C17Fe5PtO16 (space group P-1) by rVV10 => lowest q = 0 optical phonon frequency ν_opt (minus sign if imaginary) 19.75 1/cm
HfTiSi (space group P4/nmm) by MACE-MPA-0 (machine-learned potential) => lowest q = 0 optical phonon frequency ν_opt (minus sign if imaginary) 92.87 1/cm
Co2Ag2CuNi (space group C2/m) by DFT-PBEsol => lowest q = 0 optical phonon frequency ν_opt (minus sign if imaginary) 39.06 1/cm
COSe (space group R3m) by HSE06+D3 => lowest q = 0 optical phonon frequency ν_opt (minus sign if imaginary) 76.73 1/cm
CsGeN (space group P4/nmm) by PET-MAD-S 1.6+D3(BJ) (machine-learned potential) => lowest q = 0 optical phonon frequency ν_opt (minus sign if imaginary) 48.03 1/cm
AgAu3Ga4O8 (space group R-3m) by DFT-PBEsol => lowest q = 0 optical phonon frequency ν_opt (minus sign if imaginary) 74.07 1/cm
CaMnAsH (space group P4/nmm) by DFT-PBEsol => lowest q = 0 optical phonon frequency ν_opt (minus sign if imaginary) 126.9 1/cm
NaC9H7O7 (space group P-1) by r2SCAN+D3(BJ) => lowest q = 0 optical phonon frequency ν_opt (minus sign if imaginary) 57.15 1/cm, mean electronic dielectric constant ε_∞ 2.680, long-wavelength index of refraction (isotropic average) 1.637
NiCuGaAl (space group F-43m) by HSEsol+SOC => lowest q = 0 optical phonon frequency ν_opt (minus sign if imaginary) 138.6 1/cm
Ti5NbRu6 (space group Immm) by PET-OMAD-S (machine-learned potential) => lowest q = 0 optical phonon frequency ν_opt (minus sign if imaginary) 135.8 1/cm
CdAsP (space group C2) by PET-MAD-S 1.6 (machine-learned potential) (remark: doubtful: it relaxed to a cell whose proportions differ from the given one's by over 8%) => lowest q = 0 optical phonon frequency ν_opt (minus sign if imaginary) 35.83 1/cm
Al5NAs3Sb (space group Cm) by PET-OMat-S (machine-learned potential) => lowest q = 0 optical phonon frequency ν_opt (minus sign if imaginary) 37.94 1/cm
Sc3PO2 (space group C2/c) by MACE-MPA-0 (machine-learned potential) => lowest q = 0 optical phonon frequency ν_opt (minus sign if imaginary) 104.0 1/cm
TiNb6In (space group Amm2) by MACE-MPA-0 (machine-learned potential) => lowest q = 0 optical phonon frequency ν_opt (minus sign if imaginary) 97.74 1/cm
Cu8GaGe2 (space group Immm) by DFT-PBEsol => lowest q = 0 optical phonon frequency ν_opt (minus sign if imaginary) 62.79 1/cm
LiO2Br (space group Cmcm) by MACE-MPA-0+D3(BJ) (machine-learned potential) => lowest q = 0 optical phonon frequency ν_opt (minus sign if imaginary) 68.69 1/cm